[DFT (r2SCAN)] vanadium chromium boride VCr₃B₈ (Pm), spin-orbit: if heavy: r2SCAN electron-phonon resistivity at 300 K in the lowest-resistivity direction, including any SOC correction = 8.87 uOhm cm, resistivity anisotropy ρ_max/ρ_min (r2SCAN, with any spin-orbit correction) = 3.23, phonon-limited resistivity at 77 K from the Ziman formula (r2SCAN, including any spin-orbit correction) = 0.58 uOhm cm, phonon-limited TCR at 300 K (r2SCAN, including any SOC correction) = 0.500 % per K, electron Drude lifetime τD at T = 300 K from r2SCAN, with spin–orbit correction if any = 19.1 fs, r2SCAN plasma energy including any spin-orbit correction = 4.12 eV
[DFT (r2SCAN)] Y₄ZrRuRhN (C2), spin-orbit: if heavy: r2SCAN electron-phonon resistivity at 300 K in the lowest-resistivity direction, including any SOC correction = 142.72 uOhm cm, resistivity anisotropy ρ_max/ρ_min (r2SCAN, with any spin-orbit correction) = 2.11, phonon-limited resistivity at 77 K from the Ziman formula (r2SCAN, including any spin-orbit correction) = 31.81 uOhm cm, phonon-limited TCR at 300 K (r2SCAN, including any SOC correction) = 0.357 % per K, electron Drude lifetime τD at T = 300 K from r2SCAN, with spin–orbit correction if any = 8.2 fs, r2SCAN plasma energy including any spin-orbit correction = 1.82 eV
[DFT (r2SCAN)] ruthenium silicide Ru₂Si (Pnma): r2SCAN electron-phonon resistivity at 300 K in the lowest-resistivity direction, including any SOC correction = 26.26 uOhm cm
[DFT (r2SCAN)] Ti₃B₄N (R3̄m), spin-orbit: if heavy: r2SCAN electron-phonon resistivity at 300 K in the lowest-resistivity direction, including any SOC correction = 17.65 uOhm cm, resistivity anisotropy ρ_max/ρ_min (r2SCAN, with any spin-orbit correction) = 1.38, phonon-limited resistivity at 77 K from the Ziman formula (r2SCAN, including any spin-orbit correction) = 1.05 uOhm cm, phonon-limited temperature coefficient of resistivity α (300 K) = 0.482 % per K, electron Drude lifetime τD at T = 300 K from r2SCAN, with spin–orbit correction if any = 10.1 fs, r2SCAN plasma energy including any spin-orbit correction = 4.73 eV
[DFT (r2SCAN)] calcium scandium nitride Ca₄ScN₃ (R3̄m), spin-orbit: if heavy: r2SCAN electron-phonon resistivity at 300 K in the lowest-resistivity direction, including any SOC correction = 5.09 uOhm cm, resistivity anisotropy ρ_max/ρ_min (r2SCAN, with any spin-orbit correction) = 131.62, phonon-limited resistivity at 77 K from the Ziman formula (r2SCAN, including any spin-orbit correction) = 0.64 uOhm cm, phonon-limited TCR at 300 K (r2SCAN, including any SOC correction) = 0.422 % per K, electron Drude lifetime τD at T = 300 K from r2SCAN, with spin–orbit correction if any = 90.3 fs, r2SCAN plasma energy including any spin-orbit correction = 2.67 eV
[DFT (r2SCAN)] YZrNbB6 (P6mm), spin-orbit: if heavy: r2SCAN electron-phonon resistivity at 300 K in the lowest-resistivity direction, including any SOC correction = 9.16 uOhm cm, resistivity anisotropy ρ_max/ρ_min (r2SCAN, with any spin-orbit correction) = 1.74, phonon-limited resistivity at 77 K from the Ziman formula (r2SCAN, including any spin-orbit correction) = 0.56 uOhm cm, phonon-limited TCR at 300 K (r2SCAN, including any SOC correction) = 0.520 % per K, Drude relaxation time at 300 K = 32.8 fs, r2SCAN plasma frequency = 3.74 eV
[DFT (r2SCAN)] scandium magnesium boride ScMgB₄ (Pmmm), spin-orbit: if heavy: r2SCAN electron-phonon resistivity at 300 K in the lowest-resistivity direction, including any SOC correction = 7.43 uOhm cm, resistivity anisotropy ρ_max/ρ_min (r2SCAN, with any spin-orbit correction) = 1.63, phonon-limited resistivity at 77 K from the Ziman formula (r2SCAN, including any spin-orbit correction) = 0.28 uOhm cm, phonon-limited temperature coefficient of resistivity α (300 K) = 0.577 % per K, electron Drude lifetime τD at T = 300 K from r2SCAN, with spin–orbit correction if any = 21.4 fs, r2SCAN plasma energy including any spin-orbit correction = 4.80 eV
[DFT (r2SCAN)] intermetallic NbVTc₂ (Fm3̄m), spin-orbit: if heavy: r2SCAN electron-phonon resistivity at 300 K in the lowest-resistivity direction, including any SOC correction = 9.81 uOhm cm, resistivity anisotropy ρ_max/ρ_min (r2SCAN, with any spin-orbit correction) = 1.00, phonon-limited resistivity at 77 K from the Ziman formula (r2SCAN, including any spin-orbit correction) = 1.01 uOhm cm, phonon-limited TCR at 300 K (r2SCAN, including any SOC correction) = 0.386 % per K, electron Drude lifetime τD at T = 300 K from r2SCAN, with spin–orbit correction if any = 23.1 fs, r2SCAN plasma energy including any spin-orbit correction = 4.65 eV
[DFT (r2SCAN)] Sc2TiB4N (R-3m): r2SCAN electron-phonon resistivity at 300 K in the lowest-resistivity direction, including any SOC correction = 10.83 uOhm cm
[DFT (r2SCAN)] LiY₂Mg₂AlB₁₂ (Pmm2), spin-orbit: if heavy: r2SCAN electron-phonon resistivity at 300 K in the lowest-resistivity direction, including any SOC correction = 5.87 uOhm cm, resistivity anisotropy ρ_max/ρ_min (r2SCAN, with any spin-orbit correction) = 5.28, phonon-limited resistivity at 77 K from the Ziman formula (r2SCAN, including any spin-orbit correction) = 0.46 uOhm cm, phonon-limited temperature coefficient of resistivity α (300 K) = 0.581 % per K, electron Drude lifetime τD at T = 300 K from r2SCAN, with spin–orbit correction if any = 22.8 fs, r2SCAN plasma energy including any spin-orbit correction = 4.22 eV
[DFT (r2SCAN)] Al₂PS (P4/mmm), spin-orbit: if heavy: r2SCAN electron-phonon resistivity at 300 K in the lowest-resistivity direction, including any SOC correction = 8.18 uOhm cm, resistivity anisotropy ρ_max/ρ_min (r2SCAN, with any spin-orbit correction) = 1.15, phonon-limited resistivity at 77 K from the Ziman formula (r2SCAN, including any spin-orbit correction) = 0.80 uOhm cm, phonon-limited TCR at 300 K (r2SCAN, including any SOC correction) = 0.398 % per K, electron Drude lifetime τD at T = 300 K from r2SCAN, with spin–orbit correction if any = 13.0 fs, r2SCAN plasma energy including any spin-orbit correction = 6.48 eV
[DFT (r2SCAN)] Sc₄TiB₄N₃ (P3̄m1), spin-orbit: if heavy: r2SCAN electron-phonon resistivity at 300 K in the lowest-resistivity direction, including any SOC correction = 23.72 uOhm cm, resistivity anisotropy ρ_max/ρ_min (r2SCAN, with any spin-orbit correction) = 4.52, phonon-limited resistivity at 77 K from the Ziman formula (r2SCAN, including any spin-orbit correction) = 0.78 uOhm cm, phonon-limited temperature coefficient of resistivity α (300 K) = 0.543 % per K, electron Drude lifetime τD at T = 300 K from r2SCAN, with spin–orbit correction if any = 26.5 fs, r2SCAN plasma energy including any spin-orbit correction = 2.40 eV